Calculated properties

Within r2SCAN, Sc2AsTe [No. 194] is found to have a lowest optical phonon at the zone centre (negative if imaginary) of 81.26 cm⁻¹.
In7N3As3Sb [No. 44] (uniaxially strained by -1.6% along [001]) was studied in PBEsol (remark: without LO-TO splitting), where its highest zone-center phonon equals 486 cm-1.